Q: What does HSE06 give for Cu2SiS3 (100) (Cmc2_1, no. 36) (d_slab = 10.8 Å)?
A: The surface energy σ is 0.16 J/m2.

Task: estimate the PBEsol+U result for the (110) surface of Cu2Ge3O8 (C2/m) (9.7 Å film) (remark: not the ground state; doubtful: it includes the strain energy of another functional's geometry).
Answer: surface energy σ 1.13 J/m2

Task: estimate the r2SCAN result for the (11-20) face of Ni-Cu-Al compound NiCu3Al3 (R3m, no. 160) (d_slab = 6.7 Å).
Answer: surface energy σ 1.50 J/m2

Q: What does MS-B86bl give for the (10-10) surface of Hf6PtP2 (P-62m) (12.7 Å film) (remark: doubtful: it includes the strain energy of another functional's geometry)?
A: The surface energy σ is 1.67 J/m2.

Q: What does PBEsol give for the (110) face of V-Cr compound VCr (Imma, no. 74) (d_slab = 4.7 Å)?
A: The surface energy σ is 3.45 J/m2.

Task: estimate the HSE06 result for the (101) face of Nb-Ni-Zn compound NbNi2Zn3 (P4/mmm, no. 123) (d_slab = 10.9 Å) (remark: doubtful: it includes the strain energy of another functional's geometry).
Answer: surface energy σ 1.99 J/m2

Task: estimate the r2SCAN result for the (001) surface of PtSbTe (P213) (6.5 Å film) (remark: doubtful: the cells may differ in a second way, such as a distortion that only some of them made, so their differences needn't come from the stated change).
Answer: surface energy σ 0.51 J/m2

Task: estimate the PBEsol result for the (11-20) face of tungsten molybdenum germanide (WMoGe2) (P-6m2, no. 187) (d_slab = 7.9 Å).
Answer: surface energy σ 2.36 J/m2

Task: estimate the PET-OMAD-S (machine-learned potential) result for GaAlSSe2 (010) (Cc, no. 9) (d_slab = 17.2 Å).
Answer: surface energy σ 0.36 J/m2

Q: What does HSE06 give for the (110) face of Ir-Rh-Al compound Ir4RhAl5 (P4/mmm, no. 123) (d_slab = 8.5 Å) (remark: doubtful: it includes the strain energy of another functional's geometry)?
A: The surface energy σ is 2.18 J/m2.

Q: What does SCAN give for TlCdSbCl6 (11-20) (P312, no. 149) (d_slab = 13.7 Å) (remark: doubtful: it includes the strain energy of another functional's geometry)?
A: The surface energy σ is 0.14 J/m2.

Q: What does PBEsol give for the (100) face of Hf-Nb-Sn compound HfNb2Sn (P2_1/m, no. 11) (d_slab = 4.2 Å)?
A: The surface energy σ is 2.01 J/m2.